α-niobium hemicarbide in Pnma, orthorhombic, [010] axis strained uniaxially by +0.8% by vdW-DF-cx -> density of states N(E) averaged over approximately EF ± 0.4 eV 0.474 states/eV per atom, ΔE vs. the undeformed cell 1.112 meV atom⁻¹, uniaxial stress (+ tensile, − compressive) 2.861 GPa
V4InC3 in P63/mmc, +4.5% biaxial strain in the (0001) plane, other dimensions held by PBE -> density of states N(E) averaged over approximately EF ± 0.4 eV 0.705 states/eV per atom, ΔE vs. the undeformed cell 64.77 meV atom⁻¹, ⟨σ∥⟩ (tension positive) 18.10 GPa
cupric telluride in P6_3/mmc, hexagonal, at 2.5 GPa by r2SCAN+rVV10 -> density of states N(E) averaged over approximately EF ± 0.4 eV 0.307 states/eV per atom
MoVNbHfO8 in Pmmm, orthorhombic by PBEsol -> density of states N(E) averaged over approximately EF ± 0.4 eV 0.528 states/eV per atom, spin polarization near the Fermi level 73.76 %, highest spin magnetic moment among all atomic sites 1.233 μB
LiTi2Te4 in Fd-3m by PBE (remark: doubtful) -> density of states N(E) averaged over approximately EF ± 0.4 eV 0.613 states/eV per atom, spin polarization near the Fermi level 58.81 %
PtCoFe2B2 in Pma2, orthorhombic by PBEsol -> density of states N(E) averaged over approximately EF ± 0.4 eV 0.795 states/eV per atom, spin polarization near the Fermi level -34.79 %, highest spin magnetic moment among all atomic sites 2.231 μB
Mo2NbN3 in P-6m2, hexagonal, +1% (10-10) biaxial strain by RPBE -> density of states N(E) averaged over approximately EF ± 0.4 eV 0.445 states/eV per atom
Co2Mg9Ca in P6/mmm, hexagonal by LDA -> density of states N(E) averaged over approximately EF ± 0.4 eV 0.705 states/eV per atom
Re3WB8 in Imm2, orthorhombic, +1.2% (001) biaxial strain by PBEsol -> density of states N(E) averaged over approximately EF ± 0.4 eV 0.264 states/eV per atom, ΔE vs. the undeformed cell 6.632 meV atom⁻¹, ⟨σ∥⟩ (tension positive) 9.986 GPa
VTaHfC3 in C2/c, monoclinic by optB88-vdW -> density of states N(E) averaged over approximately EF ± 0.4 eV 0.429 states/eV per atom
LiYZn6P5 in I4mm by PBE+D3(BJ) -> density of states N(E) averaged over approximately EF ± 0.4 eV 0.232 states/eV per atom
Hf3Zr5N8 in P-6m2, -0.75% uniaxial strain along [0001] by r2SCAN -> density of states N(E) averaged over approximately EF ± 0.4 eV 0.234 states/eV per atom, ΔE vs. the undeformed cell 1.218 meV atom⁻¹, uniaxial stress (+ tensile, − compressive) -4.035 GPa
Nb3MoO8 in C222, +1.5% uniaxial strain along [001] by PBE -> density of states N(E) averaged over approximately EF ± 0.4 eV 0.168 states/eV per atom
Ru2Zr in P6_3/mmc, hexagonal, at 4.5 GPa by LDA (VWN) -> density of states N(E) averaged over approximately EF ± 0.4 eV 1.028 states/eV per atom
Co6ZrGe3Si3 in P-6m2, hexagonal, at 1.5 GPa by PBEsol -> density of states N(E) averaged over approximately EF ± 0.4 eV 0.663 states/eV per atom
Ti2Sn2S5Se3 in Pm by r2SCAN -> density of states N(E) averaged over approximately EF ± 0.4 eV 0.200 states/eV per atom